{"formula": "tetragonal ordered Mg0.8Zn0.2Se", "sg": "#87", "xc": "DFT (LDA)", "remark": "doubtful: it includes the strain energy of another functional's geometry", "formation enthalpy [eV per atom]": -1.10}
{"formula": "orthorhombic Sr2PdPtAg2Ge4", "sg": "#21", "xc": "DFT-PBEsol", "formation enthalpy [eV per atom]": -0.55}
{"formula": "tetragonal Cu4Sb", "sg": "#87", "xc": "PBEsol+D3(BJ)", "remark": "doubtful: it includes the strain energy of another functional's geometry", "formation enthalpy [eV per atom]": 0.05}
{"formula": "cubic TiNiCuAl", "sg": "#216", "xc": "optB86b-vdW", "formation enthalpy [eV per atom]": -0.49}
{"formula": "orthorhombic Al2STe2", "sg": "#44", "xc": "DFT-HSE06", "formation enthalpy [eV per atom]": -0.75}
{"formula": "MoTiSe4", "sg": "P-6m2", "xc": "DFT-r2SCAN", "remark": "doubtful: it includes the strain energy of another functional's geometry", "formation enthalpy [eV per atom]": -0.94}
{"formula": "trigonal Sc2AuGa3", "sg": "#156", "xc": "DFT-PBEsol", "formation enthalpy [eV per atom]": -0.72}
{"formula": "monoclinic Ta2AgPdAl2", "sg": "#12", "xc": "DFT-HSE06", "formation enthalpy [eV per atom]": -0.26}
{"formula": "tetragonal ordered Mg0.5Cd0.25Zn0.25O", "sg": "#111", "xc": "DFT-PBEsol", "formation enthalpy [eV per atom]": -1.95}
{"formula": "monoclinic ordered CdS0.25Se0.5Te0.25", "sg": "#8", "xc": "SevenNet-0 (machine-learned potential)", "formation enthalpy [eV per atom]": -0.59}
{"formula": "orthorhombic Zr3B4", "sg": "#71", "xc": "DFT-HSE06", "remark": "doubtful: it includes the strain energy of another functional's geometry", "formation enthalpy [eV per atom]": -0.91}
{"formula": "trigonal HgSnSe", "sg": "#156", "xc": "RPA@r2SCAN", "formation enthalpy [eV per atom]": -0.20}